Calculated properties

Q: What does DFT-r2SCAN give for ScAlPAs (P3m1)?
A: The static dielectric constant κ is 11.7.